| Compound | Symmetry | Functional | Result |
|---|---|---|---|
| Mg3 N6 Ti2 Zr1 | C2/m | DFT-r2SCAN | DOS effective mass md* of the conduction band 0.90 mₑ; effective density of states at the conduction band edge at 300 K 2.1e+19 cm^-3; energy distance from the lowest conduction band to the next 0.87 eV; hole effective mass mh* 0.58 mₑ; mdh* 1.1 mₑ; effective density of states in the valence band at 300 K 2.9e+19 cm^-3 |
| Al1 Ga1 Li2 Pt2 Zr2 | P-4m2 | DFT-r2SCAN | shortest Li–Ga distance 2.72 Å; shortest Li–Zr distance 2.72 Å; shortest Pt–Al distance 2.72 Å; shortest Zr–Pt distance 2.72 Å |